First-principles data

Task: estimate the HSE06 result for LiB<sub>3</sub>O<sub>5</sub> in P1, triclinic.
Answer: heat of formation -2.44 eV/atom
In experiments on Li2B6O10 (Pna21), the formation enthalpy is -1113.7 kcal/mol (polycrystal, 298 K, solution calorimetry).